At the GGA-PBE level, TaHS2 (P3m1) shows a magnetic moment of 0.00 μ_B/atom.

According to r2SCAN+U+rVV10, nickel chloride (NiCl2) (#58) has a largest atom-resolved magnetic moment of 1.66 μ_B, a saturation magnetisation μ_0M_s of 0.00 T and a ferromagnetic stabilization energy relative to the lowest competing magnetic order of -42 meV per magnetic atom. When NiCl2 (CdCl2 type, R-3m) is measured, the ordered moment is 2.11 μB (for Ni).